transition-state theory on rev-vdW-DF2//r2SCAN+rVV10 predicts that the reaction Mo(MeCp)(CO)2(NO) → O* + C8H7MoNO2* (Mo(MeCp)(CO)2(NO) = dicarbonyl(methylcyclopentadienyl)(nitrosyl)molybdenum) at a full inhibitor layer of aniline (bound by aniline → C6H6N* + ½ H2; 4.5 per nm²), less one molecule per cell, on TiN (100), bare (at a gas pressure of 10 Pa, in a 1.78 nm² simulation cell) (remark: not checked against measurements; from a constrained structure, not a true saddle; the top may be a constrained point on the way into the layer; with estimated vibrations) has a log10 of the reaction probability per collision (250 °C) of -7.5. transition-state theory on rev-vdW-DF2//r2SCAN+rVV10 gives the reaction Ru(PhEt)(Et-chd) → Ru(PhEt)* + Et-chd (Ru(PhEt)(Et-chd) = (1-ethyl-1,4-cyclohexadiene)(ethylbenzene)ruthenium) on fluorine-functionalized amorphous SiO2 at a coverage of 4.1 F/nm² (at a gas pressure of 10 Pa, in a 1.45 nm² simulation cell) (remark: this method missed its lab check on sticking probabilities; a higher saddle may lie on the way; a lower path may exist; a structure isn't fully relaxed; an unconfirmed saddle; an upper limit; one patch of a glass that a learned potential made; the slab has a lower form) a log10 of the reaction probability per collision (250 °C) of -27.2. transition-state theory on r2SCAN+rVV10 gives the reaction O-H* + MoF6 → O-MoF5* + HF at a full inhibitor layer of acetic acid (bound by AcOH + OH* → C2H3O2* + H2O; 5.4 per nm²) on amorphous Al2O3 with 7.2 OH/nm² (at a gas pressure of 10 Pa, in a 1.11 nm² simulation cell) (remark: not checked against measurements; from a constrained structure, not a true saddle; one patch of a glass that a learned potential made; the constraint may raise the top; the inhibitors move aside, over an unknown barrier; the reference layer relaxed to a lower form; the slab has a lower form; the true top may be higher; with estimated vibrations) a log10 of the reaction probability per collision (400 °C) of -21.8. transition-state theory on rev-vdW-DF2//r2SCAN+rVV10 gives the reaction [C6H5O3P]H* + Hf(NMe2)4 → [C6H5O3P]Hf(NMe2)3* + HNMe2 (Hf(NMe2)4 = tetrakis(dimethylamido)hafnium) at a full inhibitor layer of phenylphosphonic acid (bound by PhPO3H2 + OH* → PC6H5O3* + H* + H2O; 3.3 per nm²), less one molecule per cell, on amorphous HfO2 with 6.7 OH/nm² (at a gas pressure of 10 Pa, in a 1.19 nm² simulation cell) (remark: not checked against measurements; an upper limit; one patch of a glass that a learned potential made; the reference layer relaxed to a lower form; with estimated vibrations) a log10 of the reaction probability per collision (250 °C) of 0.0. transition-state theory on optB88-vdW//r2SCAN+rVV10 gives the reaction C8H18O3P* + H2 → OctPO3H2 + H* at a full inhibitor layer of octylphosphonic acid (bound by OctPO3H2 → PC8H18O3* + ½ H2; 5.9 per nm²) on Mo (110), bare (at a gas pressure of 10 Pa, in a 1.54 nm² simulation cell) (remark: r2SCAN+rVV10 missed its lab check on layers' densities and losses) a log10 of the reaction probability per collision (250 °C) of -15.3. transition-state theory on rev-vdW-DF2//r2SCAN+rVV10 predicts that the reaction Hf(NO3)4 → HfN4O12* (with its ring open) at a full inhibitor layer of aniline (bound by aniline → C6H6N* + ½ H2; 2.7 per nm²), less one molecule per cell, on W (110), bare (at a gas pressure of 10 Pa, in a 1.48 nm² simulation cell) (remark: not checked against measurements; an upper limit; with estimated vibrations) has a log10 of the reaction probability per collision (250 °C) of 0.0. transition-state theory on optB88-vdW//r2SCAN+rVV10 gives the reaction Ru(tmm)(CO)3 → C7H5O3Ru* + H* (by C-H scission; Ru(tmm)(CO)3 = tricarbonyl(trimethylenemethane)ruthenium) at a full inhibitor layer of dichlorodimethylsilane (bound by SiMe2Cl2 → SiC2H5Cl2* + ½ H2; 2.5 per nm²) on bare Ru(0001) (1.57 nm² cell, gas at 10 Pa) (remark: not checked against measurements; a higher saddle may lie on the way; an unconfirmed saddle; may include the layer's own decomposition; other bonds change too; the true top may be higher; with estimated vibrations) a log10 of the reaction probability per collision (250 °C) of 0.0. transition-state theory on optB88-vdW//r2SCAN+rVV10 predicts that the reaction [C6H5O]* + HfCl4 → Cl* + [C6H5O]HfCl3 at a full inhibitor layer of phenol (bound by phenol → C6H5O* + ½ H2; 4.7 per nm²), less one molecule per cell, on Cu (111), bare (at a gas pressure of 10 Pa, in a 1.48 nm² simulation cell) (remark: not checked against measurements; no saddle was found; the products lie above the transition state; with estimated vibrations) has a log10 of the reaction probability per collision (250 °C) of 0.0.